{"compound": "α-quartz silicon dioxide", "system": "(S_{O} + B_{Si}) complex, charge +2, C1 symmetry, local vibrational mode: the 2nd highest of 2, mainly a stretch of O-B", "method": "HSE06 at r2SCAN's lattice", "remark": "its lab check passed, but had no case like this; may lie within the host's longitudinal optical band", "harmonic frequency [cm⁻¹]": 1298}
{"compound": "4H-carborundum", "system": "(Cl_{C} + C_{Si}) complex, 4H polytype, charge +3, Cs symmetry, local vibrational mode: the highest of 4", "method": "r²SCAN", "remark": "may lie within the host's longitudinal optical band", "harmonic frequency [cm⁻¹]": 1006, "ω_harm (¹²C → ¹³C at the defect's C) [cm⁻¹]": 986}
{"compound": "clean p(2×2)-reconstructed Si(100) surface with asymmetric dimers", "system": "band of the umbrella of CH3 bonded to N (4 modes per cell) at the reacting site after the step Hf(NEtMe)4 → Hf(NEtMe)3* + NEtMe*, computational cell 1.2 nm² in area", "method": "rev-vdW-DF2", "remark": "the product may have lower forms", "intensity-weighted band center in the harmonic approximation [cm⁻¹]": 1374}
{"compound": "monoclinic HfO2", "space_group": "P21/c", "system": "C on O's site next to Sc on Hf's site, charge +3, at a 3-fold site of O, C1 symmetry, local vibrational mode: the 3rd highest of 3", "method": "RPBE at r2SCAN's lattice", "remark": "its lab check passed, but had no case like this; may lie within the host's longitudinal optical band", "harmonic frequency [cm⁻¹]": 804}